DFT results

* rock-salt RbBr (Fm-3m), -2% uniaxial strain along [001]: PBEsol reciprocal of the direction-averaged inverse hole effective mass 1.319 m0, E_strain 1.802 meV atom⁻¹, uniaxial stress (tension positive) -0.747 GPa
* W2SSeTe2 (P3m1, No. 156), (0001) plane strained biaxially by -3%: GLLB-SC reciprocal of the direction-averaged inverse hole effective mass 1.323 m0
* Y3Sc2InN6 (yttrium scandium indium nitride) (P2/m, No. 10), [100] axis strained uniaxially by +1.5%: PBEsol reciprocal of the direction-averaged inverse hole effective mass 0.448 m0, E_strain 2.501 meV atom⁻¹, uniaxial stress (tension positive) 4.211 GPa
* ordered Si2.5Ge0.5N4 (Cc, No. 9), [100] axis strained uniaxially by -2.4%: GFN1-xTB (tight binding) (remark: doubtful) reciprocal of the direction-averaged inverse hole effective mass 2.375 m0
* ordered W0.2Mo0.8S2 (Cm, No. 8), (100) plane strained biaxially by +1%: PBE+D3(BJ) reciprocal of the direction-averaged inverse hole effective mass 0.660 m0, E_strain 1.694 meV atom⁻¹, mean in-plane normal stress in the tension-positive convention 1.741 GPa
* RbBe2BO3F2 (R32, No. 155), at the lattice parameters of KBe2BO3F2: AM05 (remark: doubtful) reciprocal of the direction-averaged inverse hole effective mass 2.524 m0
* ordered SnS0.5Se1.5 (C2/m, No. 12), (100) plane strained biaxially by +2%: r2SCAN+rVV10 (remark: doubtful) reciprocal of the direction-averaged inverse hole effective mass 0.576 m0
* LuAlO3 (lutetium aluminum oxide) (R32, No. 155), at the lattice parameters of ScAlO3: r²SCAN reciprocal of the direction-averaged inverse hole effective mass 1.775 m0
* GaAlAsSb (R3m, No. 160): r²SCAN reciprocal of the direction-averaged inverse hole effective mass 0.131 m0
* B3P2N (Cmc21): r²SCAN reciprocal of the direction-averaged inverse hole effective mass 0.344 m0
* Na2TaNbO6 (sodium tantalum niobium oxide) (Fm-3m, No. 225): revTPSS (remark: doubtful) reciprocal of the direction-averaged inverse hole effective mass 1.593 m0
* MgPb2TeO6 (Fm-3m), +0.75% biaxial strain in the (001) plane: PBEsol (remark: doubtful) reciprocal of the direction-averaged inverse hole effective mass 1.492 m0